BaPd3Sb4 [Cmcm], (021) surface by r²SCAN -> surface energy 0.5 J/m2
ZnAl2GeN4 [I-42m], (102) surface by r²SCAN -> surface energy 2.3 J/m2